At the r2SCAN+U+rVV10 level, KTl3V2Cl9 [C2/m] shows an average volume per atom of 27.8 Å³/atom.

At the r2SCAN+U level, Cr3MnO16P4 [Pm] shows an elastic shear modulus of 63.2 GPa, an elastic modulus of 151 GPa, a Poisson coefficient of 0.19, a ρ_calc of 3.76 g/cm^3, a bulk modulus (K) of 81.9 GPa and a universal anisotropy factor AU of 0.25.

At the r²SCAN level, Ti2TaIn intermetallic [P4/mmm] shows a CIELAB lightness of 77, an a* coordinate in CIELAB color space of -3, a yellowness (b*) of 3 and a CIE 1976 a,b chroma of 4.

At the r²SCAN level, CoRuIr3 intermetallic [C2/m] (remark: metallic, and in good metals electrons carry most of the heat) shows a bulk-to-shear modulus ratio of 2.02, a vl of 5.45 km s⁻¹, a shear wave velocity of 2.98 km s⁻¹, a vm of 3.32 km s⁻¹, a Debye temperature (ΘD) of 415 K and a lower limit of lattice thermal conductivity of 1.1 W m⁻¹ K⁻¹.

According to r2SCAN+rVV10, Na4Er3YSe8 [R-3m] has an energy above the convex hull of 0.0 meV atom⁻¹ and a ρ_calc of 5.52 g/cm^3.

At the r2SCAN+rVV10 level, the copper tantalum sulfide Cu2TaS4 [P-42m] shows a real permittivity ε′ at 633 nm of 5.7 and an imaginary part of the dielectric function at 633 nm of 2.0.

According to r²SCAN, RbNa6BiO6 [R-3m] has an electron band mass of 0.39 m_e.

According to r2SCAN+rVV10, MgB3O3(OH)5·5H2O [P-1] has an electron band mass of 0.55 m_e.

According to r²SCAN, K3Hg2 intermetallic [Immm] has an average volume per atom of 41.9 Å³/atom.

At the r²SCAN level, BaMg2In4Ga intermetallic [R-3m] shows a CIELAB lightness of 90, an a* coordinate in CIELAB color space of -1, a yellowness (b*) of 1 and a CIE 1976 a,b chroma of 2.

According to r²SCAN, Y3Mg3CuAu2 intermetallic [P-62m] has an elastic shear modulus of 26.8 GPa, an elastic modulus of 71.6 GPa, a Poisson coefficient of 0.34, a ρ_calc of 6.62 g/cm^3, a bulk modulus (K) of 72.3 GPa and a universal anisotropy factor AU of 1.1.

According to r2SCAN+rVV10 shifted to the HSE06 gap, the barium gadolinium chloride BaGdCl5 [C2/c] has a direct absorption onset at α = 1 μm⁻¹ of 5.40 eV, a calculated E_onset − Eg of 0.17 eV, a direct absorption onset at α = 10 μm⁻¹ of 7.19 eV, a direct-transition absorption coefficient α(589 nm) of 0.00 per μm and an ideal PCE at 0.5 μm absorber thickness (direct transitions only) of 0.0 %.

At the r²SCAN level, Sc6IrZn3 intermetallic [P2_1/m] shows a resistivity–mean free path product along the worst axis of 45.9 ×10⁻¹⁶ Ω m² and a charge-current spin polarization Pj of 10 %.

At the r²SCAN level, Mg2Ni6BC [Fm-3m] shows an average volume per atom of 11.0 Å³/atom.

According to r²SCAN, Mg2RhBi intermetallic [P4/mmm] has a Fermi-level DOS including spin-orbit effects of 0.29 per eV per atom.

According to r2SCAN+rVV10, C13H17ClN2O3S [P-1] has a calculated lowest direct bandgap of 2.40 eV.

At the r2SCAN+rVV10 level, Tl3BrCl2 [Immm] shows an electron DOS effective mass of 0.84 m_e, an effective density of states at the conduction band edge at 300 K of 1.9e+19 per cm³, an E_CB2 − E_CB1 of 1.04 eV, a hole effective mass of 0.46 m_e, an effective hole mass for density of states calculations of 1.0 m_e and a valence-band effective DOS at 300 K of 2.5e+19 per cm³.

At the r²SCAN level, the silver magnesium sulfide AgMg5S6 [C2/m] shows a mean imaginary dielectric constant ε₂ due to interband transitions at wavelengths of 800 to 2500 nm of 4.8.

At the r²SCAN level, the rubidium thorium fluoride Rb2ThF6 [P-62m] shows a mean Bader effective charge QB of Rb of 0.91 e, a mean Bader effective charge QB of Th of 3.03 e and a mean Bader effective charge QB of F of -0.81 e.

At the r²SCAN level, Ag2Au5Ga intermetallic [Pbam] shows a volume-specific absorption cross-section σ_abs/V of a small sphere in H₂O (400–700 nm) of 26 μm²/μm³ and a volume-specific absorption cross-section σ_abs/V of a small sphere in H₂O (700–1350 nm) of 1.9 μm²/μm³.

At the r²SCAN level, the lanthanum palladium platinum germanide La2PdPt3Ge4 [P-4m2] shows an electric field gradient (EFG) Vzz at lanthanum nuclei of 2.86 ×10²¹ V/m², a La quadrupolar asymmetry parameter ηQ of 0.54, a La NQCC (absolute value) of 14.2 MHz, a La NQR frequency ν_NQR (highest line) of 2.96 MHz, an electric field gradient (EFG) Vzz at palladium nuclei of 3.67 ×10²¹ V/m² and a Pd quadrupolar asymmetry parameter ηQ of 0.00.

At the r²SCAN level, MnNPTh [P4/nmm] shows a Mn-site μ_spin magnitude (incl. SOC) of 3.70 μB.

According to r²SCAN, the tantalum vanadium sulfide TaV5S2 [Immm] has a Fermi-level DOS including spin-orbit effects of 0.73 per eV per atom and an atomization energy per atom with SOC of 5.13 eV per atom.

According to r2SCAN+U, CuSe2O5 [P21/c] has a calculated Eg of 2.35 eV.